DFT results

PET-OMat-S (machine-learned potential) predicts that a Bi-on-Sc substitution (Bi(Sc)) (next to 3 Si and 3 Te) in Sc8Si3Te4Se (R-3m) (1/16 substitution) has a substitution energy of 2.66 eV.
MACE-MPA-0 (machine-learned potential) gives a Sb-on-In substitution (Sb(In)) in TlSe-type In0.5Ga0.5Te (1/8 substitution) (remark: doubtful: the cell's symmetry or starting geometry may have kept it from a lower structure) a substitution energy of 1.19 eV.
DFT (PBEsol) predicts that a F-on-O substitution (F(O)) (site 1 of 3) in MgO (Ibam) (1/24 substitution) has a substitution energy of 1.20 eV.
vdW-DF3-opt1 predicts that a Sn-on-Ga substitution (Sn(Ga)) (site 2 of 3) in Ga2ZnSc3 (P-3m1) (1/12 substitution) (remark: doubtful: it includes the strain energy of another functional's geometry) has a substitution energy of 0.10 eV.
BLYP predicts that a Sb-on-P substitution (Sb(P)) in cristobalite-type PNO (I212121) (1/12 substitution) (remark: doubtful: it includes the strain energy of another functional's geometry) has a substitution energy of 3.81 eV.
hybrid DFT (HSE06) gives a Pd-on-Zr substitution (Pd(Zr)) (4-fold site) in Zr3GeO8 (I-42m) (1/12 substitution) a substitution energy of 11.32 eV.
PET-MAD-S 1.6 (machine-learned potential) predicts that a Pb-on-Al substitution (Pb(Al)) (12-fold site) in Al5RhCa (P4/mmm) (1/20 substitution) has a substitution energy of 0.15 eV.
r²SCAN+rVV10 predicts that an Au-on-Rh substitution (Au(Rh)) (site 1 of 2) in NiRh4Ca2B4 (Fmmm) (1/12 substitution) (remark: doubtful: it includes the strain energy of another functional's geometry) has a substitution energy of 1.78 eV.